Calculated properties

Crystal, Space group, Functional, Result
InB5O8(OH)2, C2, r²SCAN shifted to the HSE06 gap, "589 nm index of refraction with vibration direction approximately normal to (100) 1.67; refractive index (589 nm, 6° from c) 1.69; refractive index for 589 nm light polarised parallel to the b-axis 1.72"
YInGa2Br6, R3, r²SCAN+rVV10 shifted to the HSE06 gap, "index of refraction at 589 nm for light polarized perpendicular to the c-axis 2.24; n (E ∥ c, λ = 589 nm) 2.19"